We ran r²SCAN+rVV10 on orthorhombic NiSc₄Te (Pnma, no. 62) (face: (1 0 2)) and found that its surface energy of the most stable (102) termination is 0.93 J m-2.
When a hexagonal Ba₃CeO₉Ru₂(10-11) slab (P6₃/mmc, no. 194) (slab: large) is calculated with learned potential, on a structure that it relaxed and DFT didn't, the H adsorption energy from a machine-learned potential (geometry optimized with that potential, not DFT) is -1.18 eV, the adsorption energy of CH₃ predicted by a machine-learned interatomic potential on its own optimized structure, with no DFT optimization is -0.10 eV and the MLIP adsorption energy of H relative to that of CH₃ (MLIP-relaxed structure, no DFT relaxation) is -1.08 eV.